We ran PBEsol ΔSCF on r2SCAN+rVV10 geometries on a surface Mo atom (bonded to 10 Mo, and to C of the adsorbate; 0.1 Å above the adsorbate-free surface's top heavy atom) beside intact adsorbed CF2 on clean Mo(110) (coverage = 0.89/nm2) (remark: its lab check passed, but had no case like this; at best metastable, as a reacted form is lower) and found that its core-level Mo 3d5/2 binding energy (from the Fermi level, calibrated to one measured line) is 227.65 eV and its core-level Mo 3d5/2 binding-energy shift (relative to the substrate's own line) is -0.25 eV.